Simulation summary

We ran HSE on interfacial P_Si in the graded model of SiO2 on Si(111) (1.95×10¹⁴ per cm²) (remark: a nearly equal site gives another shift; an idealized interface; this method failed its lab check) and found that its dopant segregation energy (interface minus Si bulk) is -0.09 eV.
When Zr2Cu/c-BN(110) is calculated with r2SCAN with HSE06 band edges (remark: this method failed its lab check), the n-type barrier height is 3.24 eV and the p-type barrier height is 2.55 eV.
We ran r²SCAN on ReB2/F-terminated diamond(110) and found that its γ_int is -0.60 J m-2.
When SrTa2O6(100) with a FePd(100) overlayer is calculated with r2SCAN+rVV10 (remark: this method failed a lab check: work of separation), the interface separation energy is 1.13 J m-2.
When Al3Sc(111) on HfO2(210) (polar orthorhombic hafnia structure) is calculated with r2SCAN+rVV10, the interface distance d_int is 1.87 Å.
We ran r2SCAN+rVV10 on In4Te3(010) with a Pt(100) overlayer and found that its shortest film–substrate distance is 2.54 Å and its interfacial dipole shift is 1.53 eV.
We ran r2SCAN+rVV10 with HSE06 band edges on a PtSb(10-10)/Bi2Se3(0001) Schottky contact (remark: this method failed a lab check: a barrier's change between two metals on one substrate) and found that its p-type barrier height is 1.02 eV.
When Ca3BN3(110) with a Cu3Al(001) overlayer is calculated with r2SCAN+rVV10, the shortest film–substrate distance is 1.89 Å and the interfacial dipole shift is 2.29 eV.
When La2Hf2O7(110) with a ZnSnSb2(110) overlayer is calculated with r2SCAN+rVV10, the interface separation energy is 0.50 J m-2, the shortest film–substrate distance is 2.00 Å and the interfacial dipole shift is 1.11 eV.
When the interface between Nb(110) and Ta-ended CuAl2-structured Ta2B(001) is calculated with r2SCAN+rVV10, the work of interfacial separation per unit area is 4.62 J m-2, the min(W_sep, 2γ_metal) is 4.62 J m-2, the contact angle is 30 degrees and the interface distance d_int is 2.47 Å.
When an AlxGa1−xP (x = 0.8125)/InxAl1−xP (x = 0.0625) heterostructure grown on GaP(001) is calculated with HSE06 + SOC, the conduction band lineup (In0.0625Al0.9375P measured from Al0.8125Ga0.1875P) is -0.088 eV, the valence band lineup (Al0.8125Ga0.1875P measured from In0.0625Al0.9375P) is 0.029 eV, the calculated energy gap of Al0.8125Ga0.1875P is 2.208 eV and the calculated energy gap of In0.0625Al0.9375P is 2.150 eV.
When Pm-3m RuAl(100) on Pm-3m BaMoO3(100) is calculated with r2SCAN+rVV10, the interface separation energy is 3.45 J m-2, the shortest film–substrate distance is 2.08 Å and the work function difference (RuAl minus BaMoO3) is 1.04 eV.